Calculated properties

| Compound | Space group | Case | Theory | Remark | Result |
|---|---|---|---|---|---|
| amorphous gallium zinc oxide (1:5 Ga:Zn) with one O replaced by N | - | O site, pre-defect bonds 1.82/1.84 Å to Ga and 1.98 Å to Zn, E<sub>F</sub> = E<sub>C</sub>, vs. ½N<sub>2</sub> and ½O<sub>2</sub> | hybrid DFT (HSE06) | a learned potential made the glass; not checked against measurements, and a related check on crystals missed; one site in one model | energy of formation for charge state +1 7.09 eV; energy of formation for charge state -1 3.48 eV |
| near-interface N dangling bond with three Ga back bonds for Si<sub>3</sub>N<sub>4</sub> on polar-oriented GaN | - | 1.0 Å into the GaN from interface 2, the N face, (000-1), of GaN against Si3N4, total charge +1, reaction: N-H + H on an anion → bare N + H2 | hybrid DFT (HSE06) | one path at one site in one model; the bonds that change differ from those named; the end was held apart, and is no minimum; the H2 is bound to the site; the path dips below its start; a lower spin state wasn't relaxed; not checked against measurements | reaction energy 4.67 eV |
| AlSb | F-43m, cubic | 1/2[1-10](111) slip, shuffle-set slip, 10×10²⁰ conduction electrons per cubic centimeter | DFT (r2SCAN) | - | modulus of the Burgers vector for this slip 4.368 Å |
| amorphous oxide with a metal composition of In:Ga:Zn = 5:1:3 | - | O atom (of a hydroxyl; neighbours In at 2.14 Å (which has 5 O), In at 2.20 Å (6 O), In at 2.60 Å (5 O); H at 1.000 Å; 1.0 Å from the defect) at an O vacancy holding two H (charge +2; as one H on metal and a hydroxyl; the missing O was bonded to 3 In and 1 Zn; nearest metals In at 2.1 Å, In at 2.1 Å, In at 2.6 Å, Zn at 2.7 Å and In at 3.6 Å) | r²SCAN ΔSCF | a learned potential made the glass; includes a lasting rearrangement of the glass; without the cell's charged background, about 0.2 eV higher per unit of positive charge | O 1s XPS binding energy shift vs. the mean over O atoms in the defect-free film 0.97 eV |
| H-covered 4H-SiC(0001) with bilayer steps | - | reaction Al(CH3)3(g) + H* → Al(CH3)2* + CH4(g) (exchange with a surface group; the two bonds swap partners) at a surface C atom at a step's edge, 2.62 nm² cell | ωB97M-V//r²SCAN+rVV10 | not checked against measurements | E<sub>ads</sub> before reaction (negative = bound) -0.53 eV; reaction energy ΔE, separated reactants → separated products -0.70 eV; reaction energy ΔE, separated reactants → adsorbed products (before desorption) -0.83 eV; energy required to desorb the gaseous product 0.13 eV |
| a-InGaZnO<sub>4</sub> functionalized with OH at 6.9 groups/nm² | - | surface In atom (bonded to 4 O, and to O of the adsorbate; 1.4 Å below the adsorbate-free surface's top heavy atom) beside reacted CO2 (turned into CHO3 (with OH from the slab, on In and Zn)), θ = 0.86 nm⁻² | PBEsol ΔSCF on r²SCAN+rVV10 geometries | its lab check passed, but had no case like this; one small patch, and a learned potential made the glass; the surface is metastable, as it has a lower form; other products may be lower | In 3d5/2 CLS relative to the substrate component 0.83 eV |
| insertion MoCl<sub>5</sub>(g) + SiF<sub>2</sub>(g) → Mo(SiClF<sub>2</sub>)Cl<sub>4</sub>(g) | - | - | ωB97M-V//ωB97X-D3(BJ) | this method missed its lab check on transition metals' reaction enthalpies | reaction enthalpy ΔH<sub>r</sub> (298 K) -184.1 kJ mol⁻¹; reaction Gibbs energy Δ<sub>r</sub>G at 100 °C and 1 bar -119.2 kJ mol⁻¹; reaction Gibbs energy Δ<sub>r</sub>G at 200 °C and 1 bar -101.2 kJ mol⁻¹; reaction Gibbs energy Δ<sub>r</sub>G at 300 °C and 1 bar -83.1 kJ mol⁻¹; reaction Gibbs energy Δ<sub>r</sub>G at 400 °C and 1 bar -65.2 kJ mol⁻¹ |
| substrate-free HfO<sub>2</sub> film with a thickness of 6 cation layers, cut parallel to the (001) plane of the polar Pca21 crystal | - | polar axis ∥ c, 1×2 cell (52 Å²), OH⁻ adsorption on the (+) face and H⁺ adsorption on the (−) face, 3 each per cell | r²SCAN+rVV10 | not checked against measurements | average bond length in cation layer 1 from the positive polar surface 2.092 Å; average bond length in cation layer 2 from the positive polar surface 2.130 Å; average bond length in cation layer 3 from the positive polar surface 2.129 Å; average bond length in cation layer 4 from the positive polar surface 2.130 Å; average bond length in cation layer 5 from the positive polar surface 2.127 Å; average bond length in cation layer 6 from the positive polar surface 2.094 Å |
| gaseous AlH3(PMe3) | - | name: trihydrido(trimethylphosphine)aluminium | B2GP-PLYP-D3(BJ)//ωB97X-D3(BJ) | not checked against measurements; the ion is at best metastable | vertical electron detachment energy of the weakly bound anionic fragment complex 1.16 eV |
| bare Co(0001) surface | - | reaction MoOF4 → MoF4* + O*, 0.84 nm² supercell, gas pressure 10 Pa | transition-state theory on rev-vdW-DF2//r²SCAN+rVV10 | this method missed its lab check on sticking probabilities; a higher saddle may lie on the way; a lower path may exist; a structure isn't fully relaxed; the adsorbed molecule has a nearly broken bond; the product can fall back, so it assumes a further step that takes 1 s; with estimated vibrations | log10 of net reaction events per site per second at 150 °C, disregarding competing reactions -0.5; log10 of net reaction events per site per second at 250 °C, disregarding competing reactions -2.8; log10 of net reaction events per site per second at 350 °C, disregarding competing reactions -4.5; log10 of net reaction events per site per second at 450 °C, disregarding competing reactions -5.6 |
| bare (0001) face of beta-Si<sub>3</sub>N<sub>4</sub> | - | C atom (in C2H5; bonded to 3 H and C) of reacted ZnEt2 (split into C2H5Zn (on N and Si) and C2H5 (on Si)), θ = 0.67 nm⁻² | r²SCAN+rVV10 | the surface is metastable, as it has a lower form; other products may be lower | bond distance R(C–H) 1.09 Å; r(C-C) 1.53 Å; z coordinate relative to the highest non-hydrogen atom of the slab without adsorbate 2.1 Å |
| isolated neutral S–Ru atom pair | - | interaction energy as a fraction of the bare internuclear repulsion, lowest state identified | scalar-relativistic r²SCAN | not checked against measurements | screening function at an interatomic distance of 2 Å -0.000855 |
| gaseous GeMe3Br | - | name: bromotrimethylgermane | ωB97M-V//ωB97X-D3(BJ) | not checked against measurements | ionisation energy (vertical) 9.79 eV; adiabatic ionization potential 9.46 eV |
| TiN | Fm-3m, cubic | solute Au atoms, Δμ<sub>i</sub> ≤ 0 and vacancy E<sub>f</sub> ≥ 0 as the only bounds on the rich limits, no limits from other compounds | PBEsol on r²SCAN geometries | not checked against measurements | equilibrium activation energy for diffusion by the interstitial mechanism, relative to its most stable site (Ti-rich limit) 8.33 eV; equilibrium activation energy for diffusion by the interstitial mechanism, relative to its most stable site (N-rich limit) 8.87 eV |
| zinc-blende AlP | F-43m, cubic | interstitial O (O<sub>i</sub>), -2 charge state, 1 × 10²⁰ defects per cm³, at 300 K within the relaxation time approximation, excluding scattering by free carriers | r²SCAN + T-matrix and Boltzmann transport | this method missed its lab check on dopants that give free carriers; the defect's scattering is probably a little low | vibrational frequency below which modes carry 50% of the phonon heat flux 2.1 THz; phonon MFP Λ at κ<sub>cum</sub>/κ<sub>L</sub> = 50% 380 nm |
| amorphous SiO<sub>2</sub> surface bearing 1.4 free OH groups per square nanometer | - | etch step (*O)3Si(OH) + HF(g) → (*O)3SiF + H2O(g) (HF replacing OH), Si site with initial Si-O bond lengths of 1.62, 1.64, 1.64 and 1.66 Å, cleavage of the 1.62 Å bond, 1.45 nm² surface cell | RPBE//r²SCAN+rVV10 | not checked against measurements; one patch of a glass that a learned potential made; one site of one small amorphous model; the surface is metastable, as it has a lower form | adsorption energy E<sub>ads</sub> before reaction (negative = exothermic) -0.06 eV |
| NiSi(010) (clean surface, Pnma indexing, b = shortest axis) | - | Ga atom (in CH3Ga; bonded to C, and to 2 Ni and 2 Si of the surface) of reacted GaMe3 (split into CH3Ga (on Ni and Si) and 2 × CH3 (on Si)), θ = 0.89 nm⁻² | RPBE ΔSCF on r²SCAN+rVV10 geometries | not checked against measurements; the thin slab distorts; the surface is metastable, as it has a lower form; other products may be lower | core-level Ga 2p3/2 binding-energy shift (relative to Ga bonded to 3 C in gaseous GaMe3, after adding the adsorbate-free surface's work function) -2.29 eV |
| amorphous oxide with a metal composition of In:Ga:Zn = 1:1:4 | - | Zn atom (bonded to 4 O; to 5 O without the defect; 3.98 Å from the defect) at interstitial H (charge -1; as a hydroxyl; nearest metals In at 2.4 Å, Zn at 2.5 Å, In at 2.6 Å, Zn at 2.6 Å and Ga at 3.5 Å) | LAK on r²SCAN geometries | such values missed their lab check; a learned potential made the glass; it may ionize in a larger cell; metals trap two of the electrons, and in HSE06 such forms are almost never as stable as charge +1 | ⁶⁷Zn quadrupole coupling C_Q (eQV_zz/h) -11.8 MHz |
| the reaction CH2C(C)O* → CH2CO* + C* on Rh(111) | - | - | rev-vdW-DF2 | this method missed its lab check | activation energy (E<sub>a</sub>) relative to the adsorbed reactant state 0.55 eV |
| gaseous mmp | - | name: 1-methoxy-2-methyl-2-propoxyl radical | ωB97X-D3(BJ) | - | shortest C–H bond 1.099 Å; longest C–H bond length 1.107 Å; shortest C–O bond 1.380 Å; longest C–O bond length 1.413 Å; C-C bond length (min.) 1.530 Å; length of the longest carbon–carbon bond 1.563 Å |
| monoclinic ZrO2 | P21/c | interstitial W | DD-RSH-CAM | a lower state may be missing; spin-orbit coupling matters here, and is left out; less sure for a partly filled d or f shell; an unsure finite-size correction; this method missed its lab check | (5+/6+) defect level above the top of the valence band 1.78 eV; (5+/6+) defect level below the bottom of the conduction band 4.51 eV |
| amorphous oxide with a metal composition of In:Ga:Zn = 2:2:1 | - | In atom (bonded to 6 O at 2.05 to 2.46 Å), defect-free, melt-quenched sample 2 | HSE06 on r²SCAN geometries | such values missed their lab check, which had only other elements; a learned potential made the glass | ¹¹⁵In nuclear quadrupole coupling constant (C_Q) 315 MHz |
| dissociative electron capture by gaseous NbCl<sub>5</sub>(NH<sub>3</sub>) to give NbCl<sub>4</sub>(NH<sub>3</sub>) + Cl⁻ | - | - | ωB97M-V//ωB97X-D3(BJ) | not checked against measurements | thermochemical threshold at 0 K -0.78 eV |
| gas-phase reaction TiMe4 + NH3 → TiMe3(NH2) + CH4 | - | - | transition-state theory on CCSD(T)//PBE0-D3(BJ) | not checked against measurements; the barrier from the reactants' complex may be much higher | log10 of the effective first-order rate constant in s⁻¹ for 100 Pa of coreactant at 200 °C -2.9; log10 of the effective first-order rate constant in s⁻¹ for 100 Pa of coreactant at 300 °C -1.9; log10 of the effective first-order rate constant in s⁻¹ for 100 Pa of coreactant at 400 °C -1.1 |